[GGA-PBEsol] (100)-oriented ordered Zr0.5Ti0.5Si surface (Pmn21, #31), 7.4 Å thick film: mean distance to the nearest neighbour = 2.488 Å, distance between the film's outermost nuclei = 5.705 Å, shortest distance between two atoms = 2.374 Å
[GGA-PBEsol] (110)-oriented Sn2PbSSe2 surface (I4/mmm, #139), 8.9 Å thick film: mean distance to the nearest neighbour = 2.864 Å, distance between the film's outermost nuclei = 5.762 Å, shortest distance between two atoms = 2.830 Å
[r²SCAN] (101)-oriented Al3Ru2Mg surface (P4/mmm, #123), 11.7 Å thick film: mean distance to the nearest neighbour = 2.545 Å, distance between the film's outermost nuclei = 10.47 Å, shortest distance between two atoms = 2.432 Å
[r²SCAN] (110)-oriented Ni4Ti surface (I4/m, #87), 4.0 Å thick film: mean distance to the nearest neighbour = 2.387 Å, distance between the film's outermost nuclei = 2.964 Å, shortest distance between two atoms = 2.368 Å
[r²SCAN] (11-20)-oriented Cu4Pt3 surface (R3m, #160), 6.7 Å thick film: mean distance to the nearest neighbour = 2.502 Å, distance between the film's outermost nuclei = 5.277 Å, shortest distance between two atoms = 2.397 Å
[GGA-PBEsol] InAgAu, (001)-oriented slab, t ≈ 9 Å, outermost Au atoms replaced with Sn: mean distance to the nearest neighbour = 2.947 Å, height between the outermost atoms = 7.921 Å, distance from a replaced site to the nearest atom of the rest of the film = 3.106 Å
[r²SCAN] (110)-oriented BiAgSr surface (F-43m, #216), 5.0 Å thick film: mean distance to the nearest neighbour = 2.919 Å, distance between the film's outermost nuclei = 2.715 Å, shortest distance between two atoms = 2.890 Å
[r²SCAN] (001)-oriented GaCuV2 surface (P21/m, #11), 8.3 Å thick film: mean distance to the nearest neighbour = 2.543 Å, distance between the film's outermost nuclei = 6.312 Å, shortest distance between two atoms = 2.542 Å
[r²SCAN] (100)-oriented PdRb2Se2 surface (Immm, #71), 3.8 Å thick film: mean distance to the nearest neighbour = 2.763 Å, distance between the film's outermost nuclei = 2.741 Å, shortest distance between two atoms = 2.334 Å
[r²SCAN] Mg4La2AuAg (Amm2), (110) surface, 6.0 Å film: mean distance to the nearest neighbour = 2.826 Å, distance between the film's outermost nuclei = 5.313 Å, shortest distance between two atoms = 2.678 Å
[GGA-PBEsol] Y2Mg4Ca3, (0001)-oriented slab, approximately 10 Å thick, indexed in the ordered unit cell, with Sr on the outermost Ca sites: mean distance to the nearest neighbour = 3.295 Å, height between the outermost atoms = 9.288 Å, distance from a replaced site to the nearest atom of the rest of the film = 3.466 Å
[r²SCAN] Cu2SnS3 (Cmc21), (110) surface, 11.4 Å film: mean distance to the nearest neighbour = 2.285 Å, distance between the film's outermost nuclei = 9.748 Å, shortest distance between two atoms = 2.200 Å
[r²SCAN] (001)-oriented SnPd2Pt2 surface (C2/m, #12), 13.3 Å thick film: mean distance to the nearest neighbour = 2.720 Å, distance between the film's outermost nuclei = 11.93 Å, shortest distance between two atoms = 2.667 Å
[r²SCAN] (001)-oriented AlTaB surface (Cmcm, #63), 4.6 Å thick film: mean distance to the nearest neighbour = 2.194 Å, distance between the film's outermost nuclei = 3.086 Å, shortest distance between two atoms = 1.744 Å
[r²SCAN] (110)-oriented In3ZnSr4 surface (P4/mmm, #123), 8.3 Å thick film: mean distance to the nearest neighbour = 3.410 Å, distance between the film's outermost nuclei = 5.892 Å, shortest distance between two atoms = 3.213 Å
[r²SCAN] PdAu2Sn2 (C2/c), (001) surface, 9.8 Å film: mean distance to the nearest neighbour = 2.755 Å, distance between the film's outermost nuclei = 8.307 Å, shortest distance between two atoms = 2.669 Å
[GGA-PBEsol] SnAg4Pd, (100)-oriented slab, approximately 9 Å thick, indexed in the ordered unit cell, with Au on the outermost Ag sites: mean distance to the nearest neighbour = 2.727 Å, height between the outermost atoms = 6.906 Å, distance from a replaced site to the nearest atom of the rest of the film = 2.729 Å
[r²SCAN] (100)-oriented Rh2BaGeP surface (I4mm, #107), 4.0 Å thick film: mean distance to the nearest neighbour = 2.486 Å, distance between the film's outermost nuclei = 4.004 Å, shortest distance between two atoms = 2.244 Å
[r2SCAN+D3(BJ)] ScSbS3 (P21/m, #11), 2D slab, thickness 1 layer: mean distance to the nearest neighbour = 2.546 Å, height between the outermost atoms = 6.173 Å, lattice constant a = 3.740 Å, lattice constant b = 6.782 Å
[r²SCAN] (11-20)-oriented TaHf2C2N surface (P3m1, #156), 4.8 Å thick film: mean distance to the nearest neighbour = 2.176 Å, distance between the film's outermost nuclei = 3.276 Å, shortest distance between two atoms = 2.140 Å
[r²SCAN] (11-20)-oriented Cu2NiCo surface (P-6m2, #187), 6.2 Å thick film: mean distance to the nearest neighbour = 2.389 Å, distance between the film's outermost nuclei = 4.888 Å, shortest distance between two atoms = 2.332 Å
[r²SCAN] (110)-oriented MnTa surface (Pm-3m, #221), 10.7 Å thick film: mean distance to the nearest neighbour = 2.580 Å, distance between the film's outermost nuclei = 8.602 Å, shortest distance between two atoms = 2.503 Å
[r²SCAN] (001)-oriented Ca2BN2Cl surface (Pnma, #62), 9.0 Å thick film: mean distance to the nearest neighbour = 1.842 Å, distance between the film's outermost nuclei = 7.798 Å, shortest distance between two atoms = 1.312 Å
[GGA-PBEsol] Al2Y6C, (111)-oriented slab, approximately 11 Å thick, indexed in the ordered unit cell, with Ga on the outermost Al sites: mean distance to the nearest neighbour = 2.566 Å, height between the outermost atoms = 8.391 Å, distance from a replaced site to the nearest atom of the rest of the film = 3.121 Å